Simulation summary

Compound & System & Functional & Remark & Molecular adsorption energy (negative if bound) [eV] \\
\hline
La2O3(0001) (hexagonal, hydroxylated, 10.0 OH/nm²) & HfCl4 adsorbed on a full inhibitor layer of aniline (bound by aniline + OH* → C6H6N* + H2O; 3.3 per nm²), less one molecule per cell,, A = 1.20 nm² per cell & HSE06-D3(BJ)//r2SCAN+rVV10 & not checked against measurements; the slab has a lower form; the surface has many forms, and lower ones may exist & -1.96 \\